crystal, case, functional, remark, Fermi level below the valence band edge (undoped host with as many holes in rigid bands) [eV], density of states at the Fermi level (undoped host with as many holes in rigid bands) [per eV per cm³]
BAs (F-43m) at 6.25% Ge occupancy of the As site (2.3×10²¹ Ge atoms per cm³), "periodic charge-neutral doping, pristine r2SCAN lattice constants, SOC not included", DFT-r2SCAN, not checked against measurements, 0.596, 6.4e+21